Computed values

* SnO$_{2}$ (P$\bar{3}$m1): r2SCAN+rVV10 G 41 GPa, Young modulus 104 GPa; vs experimental value: SnO2 (P42/mnm): Young's modulus = 233 GPa; SnO2 (rutile, P42/mnm): shear modulus = 101.8 GPa
* Ca$_{4}$RhIn (F$\bar{4}$3m): r2SCAN meta-GGA G 16 GPa, Young modulus 41 GPa
* CuCd$_{2}$ (Fddd): r2SCAN meta-GGA G 22 GPa, Young modulus 60 GPa
* Li3VO4 (Pmn21): r2SCAN meta-GGA G 36 GPa, Young modulus 93 GPa